Calculated properties

ordered K₀.₅Na₀.₅VN₂ (space group Pmma, orthorhombic), pair: K Na by a learned potential, in random cells that it relaxed and DFT didn't => ordering energy E_ord calculated with an ML potential -7 meV per atom